First-principles data

r2SCAN+U gives NiBi₁₂O₂₀ (space group C2, No. 5) a ΔH_f of -1.3 eV atom⁻¹.